DFT results

Zr4ZnC2S (P-6m2, no. 187) by r2SCAN meta-GGA => computed band gap 0.0 eV
Na3CeBr6 (R3, no. 146) by r2SCAN+U => computed band gap 2.1 eV
Cs3LiIrO4 (C2/c, no. 15) by HSE06 hybrid DFT => computed band gap 2.5 eV
Ta4W3 (I4/mmm, no. 139) by r2SCAN meta-GGA => computed band gap 0.0 eV
Ge3As2Te6 (R-3m, no. 166) by HSE06 hybrid DFT => computed band gap 0.4 eV
KSrNpBr6 (P-31c) by HSE06 hybrid DFT => computed band gap 3.8 eV
Y4Ti3SnO14 (R-3m, no. 166) by GW (G₀W₀@r2SCAN) => computed band gap 5.1 eV
YIrF6 (R-3, no. 148) by HSE06 hybrid DFT => computed band gap 4.5 eV
Ca6Sn2NF (Fm-3m, no. 225) by GW (G₀W₀@r2SCAN) => computed band gap 0.9 eV
CsBr2 (I4/mmm, no. 139) by HSE06 hybrid DFT => computed band gap 2.6 eV
Ca7SBr12 (R-3, no. 148) by HSE06 hybrid DFT => computed band gap 5.5 eV
MnAg4Au3 (C2/m) by r2SCAN meta-GGA => computed band gap 0.0 eV
NaFeUN3 (P21/m, no. 11) by HSE06 hybrid DFT => computed band gap 2.3 eV
Ba6Au3IBr2 (C2/m, no. 12) by HSE06 hybrid DFT => computed band gap 0.0 eV
NdY2In3Se6 (C2/m, no. 12) by HSE06 hybrid DFT (remark: 4f levels left out) => computed band gap 1.1 eV
K3Bi3TiS8 (R-3m, no. 166) by HSE06 hybrid DFT => computed band gap 2.0 eV
Rb2Au2PuSe4 (C2/m) by r2SCAN+rVV10 => computed band gap 0.0 eV
Nd3SbO7 (Cmcm, no. 63) by r2SCAN meta-GGA (remark: 4f levels left out) => computed band gap 3.6 eV
C21H15BrOS (P-1, no. 2) by r2SCAN+rVV10 => computed band gap 2.8 eV
RhPdZnSn (I-4m2, no. 119) by r2SCAN meta-GGA => computed band gap 0.0 eV
CaMoSbO6 (C2/c, no. 15) by HSE06 hybrid DFT => computed band gap 1.8 eV
C12H15CuN3O5 (P-1, no. 2) by HSE06 hybrid DFT => computed band gap 4.0 eV
TaTe5 (Cmcm, no. 63) by HSE06 hybrid DFT => computed band gap 0.0 eV
CaNi4Ge (Cmmm) by r2SCAN meta-GGA => computed band gap 0.0 eV
SrSc4Mg5 (P4/mmm, no. 123) by r2SCAN meta-GGA => computed band gap 0.0 eV
BaRhF5 (P212121, no. 19) by HSE06 hybrid DFT => computed band gap 4.1 eV
InNpI4 (C2/c, no. 15) by r2SCAN+rVV10 => computed band gap 1.3 eV
La4RuSe3 (P2/c, no. 13) by HSE06 hybrid DFT => computed band gap 0.0 eV
Mn2CrGeSe6 (R3) by HSE06 hybrid DFT => computed band gap 0.0 eV
Rb2GdTbS4 (P-3m1) by HSE06 hybrid DFT (remark: 4f levels left out) => computed band gap 3.2 eV
BiCd2InO6 (R3, no. 146) by HSE06 hybrid DFT => computed band gap 1.6 eV
ZrFe6Ge4 (R-3m) by HSE06 hybrid DFT => computed band gap 0.0 eV